At the r2SCAN+rVV10 level, fcc Cu(111) on top of orthorhombic In4Te3(010) shows a shortest distance across of 2.56 Å and an interface dipole of 0.633 eV.

At the DFT (r2SCAN) level, GaCdCuS3 (Cm) shows a bulk modulus of 74 GPa.

At the r2SCAN with HSE06 band edges level, the Pt3Sn–a-HfO2 interface (remark: a learned potential made the glass; doubtful) shows a hole barrier of 3.12 eV.

According to r2SCAN+rVV10, P63/mmc V2GaC(10-10) on F-43m ZnTe(110) (remark: this method failed a lab check: work of separation) has a work of separation of 0.677 J/m².

According to r2SCAN+rVV10, Fm-3m Ca(111) on P-6m2 TaN(10-10), fit 2 has a work of separation of 2.09 J/m², a shortest distance across of 2.36 Å and a contact potential of -2.44 eV.

At the r2SCAN+rVV10 with HSE06 band edges level, Pnma SrSnO3(010) on F-43m GaAs(100), fit 2 shows a valence offset (film less substrate) of -2.55 eV and a conduction offset (film less substrate) of -0.281 eV.

At the r2SCAN+rVV10 with HSE06 band edges level, F-43m AlP(110) on Pm-3m TlBr(110), fit 2 shows a valence offset (film less substrate) of 0.561 eV and a conduction offset (film less substrate) of 0.976 eV.

At the r2SCAN+rVV10 level, cubic Li2Se(110) on top of orthorhombic antiperovskite Sr3SiO(100) shows a work of separation of 0.746 J/m², a shortest distance across of 1.93 Å and an interface dipole of 0.920 eV.

According to r2SCAN with HSE06 band edges, the Mo–a-ZrO2 interface (remark: a learned potential made the glass; doubtful) has a hole barrier of 3.84 eV.

At the r2SCAN+rVV10 level, P4/mmm FePd(100) on F-43m BP(110) (remark: this method failed a lab check: work of separation) shows a work of separation of 2.51 J/m².

According to r2SCAN+rVV10, Fd-3m YNi2(111) on F-43m BP(110) has a shortest distance across of 1.99 Å and an interface dipole of -1.71 eV.

According to r2SCAN+rVV10 with HSE06 band edges, P6/mmm YGa2(11-20) on P63mc PbI2(0001) [4H polytype] (remark: this method failed a lab check: a barrier's change between two metals on one substrate) has an electron barrier of -0.469 eV and a hole barrier of 2.67 eV.